Simulation summary

Task: estimate the PBEsol result for the band of the O-H stretch of OH bonded to Ru (one mode per cell) at the reacting site after the step O-Ru(C5H5)* + H2O + H2O → O-Ru(OH)* + CpH + H2O (earlier: RuCp2 binds at O-H and loses Cp as CpH) on α-cristobalite SiO2(101) with 4.9 single silanols per nm² (1.6 nm² cell) (remark: not checked against measurements; the product may have lower forms).
Answer: infrared intensity (per cell, field normal to the surface) 8.3 km/mol

Task: estimate the r²SCAN+rVV10 result for the band of the bend of GeH bonded to Ge and two Si (2 modes per cell) at the reacting site after the step PH3(g) → PH2* + H* (at the two atoms of one dimer (bare Ge and bare Ge)) on adsorbate-free Si(001)-(2x1) (2.4 nm² supercell) (remark: not checked against measurements; the product may have lower forms).
Answer: infrared intensity (per cell, field normal to the surface) 0.3 km/mol